ordered K₀.₅Rb₀.₅LaO₂ (space group #187) was studied in HSE, where its calculated electronic band gap equals 5.12 eV. Within HISS, Ca3Ni7SiGe (space group R-3m) (R-3m order with 100% unlike pairs) is found to have a calculated electronic band gap of 0.00 eV.